DFT results

Within WC, Y4Sc2WO12 [P1] (remark: doubtful: it includes the strain energy of another functional's geometry) is found to have an alloy formation enthalpy from the R-3 parent compounds Sc6WO12 and Y6WO12 of 10.31 meV per atom.